{"compound": "CaAs₂", "space_group": "P2₁/m", "method": "PBEsol", "remark": "doubtful: differences from other cells or methods may come from unequal k-meshes, smearings or other settings; without LO-TO splitting", "highest zone-center phonon frequency [cm⁻¹]": 242}
{"compound": "SnRhIrTi", "space_group": "I4̄m2", "method": "HISS", "remark": "without LO-TO splitting", "highest zone-center phonon frequency [cm⁻¹]": 276}
{"compound": "ordered PbSe₀.₆Te₀.₄", "space_group": "Immm", "system": "at 1 GPa", "method": "r²SCAN", "remark": "without LO-TO splitting", "highest zone-center phonon frequency [cm⁻¹]": 142}
{"compound": "YLaMg", "space_group": "I4mm", "system": "+3.38% shear strain between [110] and [001]", "method": "PET-MAD-S 1.6 (machine-learned potential)", "remark": "without LO-TO splitting", "highest zone-center phonon frequency [cm⁻¹]": 218}